Computed values

| compound | space group | functional | remark | energy of formation [eV/atom] |
|---|---|---|---|---|
| Sr₂CdH₆ | I4/mmm | DFT (PBEsol) | - | -0.35 |
| YIrInGa4 | P4/mmm | DFT (PBEsol) | - | -0.56 |
| As₂TeSeBr₂ | Pm | DFT (PBEsol) | doubtful: it includes the strain energy of another functional's geometry | -0.33 |
| Ti₂Ta₂Cr₂C₃ | C2/m | r²SCAN-L | doubtful: it includes the strain energy of another functional's geometry | -0.46 |
| Cs2MgCdP2 | P-4m2 | rSCAN | doubtful: it includes the strain energy of another functional's geometry | -0.61 |
| LaTiFe₂Ge₂ | P3̄m1 | BLYP | doubtful: it includes the strain energy of another functional's geometry | -0.48 |
| Pd5PbSb | P4/mmm | hybrid DFT (HSE06) | doubtful: it includes the strain energy of another functional's geometry | -0.56 |
| MgSe2 | C2/c | DFT (PBEsol) | - | -0.73 |
| CaTiCl₆ | R3̄ | DFT (LDA) | - | -2.22 |
| CrPt₄Zn | P4/mmm | rev-vdW-DF2 | not the ground state; doubtful: it includes the strain energy of another functional's geometry | -0.29 |
| HfMnGaC | P6̄m2 | TM | doubtful: it includes the strain energy of another functional's geometry | -0.45 |
| CoNiCuAl | P4mm | r²SCAN+rVV10 | doubtful: it includes the strain energy of another functional's geometry | -0.14 |
| K4Au2PBi | Amm2 | DFT (LDA) | doubtful: it includes the strain energy of another functional's geometry | -0.44 |
| Pb2Sn3O8 | C2/m | revTPSS | - | -1.61 |
| Rb₄Te₃Se | Pm | PET-OMat-S (machine-learned potential) | - | -0.85 |
| Pd₃Ge | P6₃/mmc | DFT (r2SCAN) | - | -0.32 |